{"formula": "AgAlCl3I", "sg": "P1", "xc": "r2SCAN meta-GGA", "ΔE_f [eV/atom]": -1.26}
{"formula": "Ba3Ca3S5", "sg": "C2/m", "case": "periodic 2/2 multilayer", "xc": "PET-OMAD-S (machine-learned potential)", "ΔE_f [eV/atom]": -1.89}
{"formula": "HfTaSi", "sg": "Pnma", "xc": "DFT (PBEsol)", "ΔE_f [eV/atom]": -0.74}
{"formula": "Ba2Pt2InSnGe4", "sg": "P4mm", "case": "2 + 2 superlattice", "xc": "HSE06 hybrid DFT", "ΔE_f [eV/atom]": -0.67}